Calculated properties

ordered Mg0.75Cd0.25O [#221] was studied in r2SCAN (remark: doubtful: it includes the strain energy of another functional's geometry), where its energy of mixing from CdO and MgO in the Fm-3m structure equals 152.1 meV/atom.